Q: What does r2SCAN+U give for LiFeSi2O6 (Cc, monoclinic)?
A: The max. atomic moment is 3.85 μB, the spontaneous magnetization is 0.00 T and the ferromagnetic stabilization energy relative to the lowest competing magnetic order is -13 meV per magnetic atom.

Q: What does r2SCAN give for Cr2MoAsO8 (Immm, orthorhombic)?
A: The total magnetic moment per atom is 0.0 μB/atom.